r²SCAN+rVV10 predicts that a surface Cu atom (bonded to 9 Cu, and to Cl and Ta of the adsorbate; 0.1 Å above the adsorbate-free surface's top heavy atom) beside intact adsorbed TaCl5 on clean Cu(111) (adsorbed at an areal density of 1.14/nm²) has a shortest Cu–Cu bond length of 2.53 angstrom, a largest bonded Cu–Cu distance of 2.59 angstrom, a bond length between surface Cu and adsorbate Cl of 2.39 angstrom and a bond length between surface Cu and adsorbate Ta of 2.97 angstrom.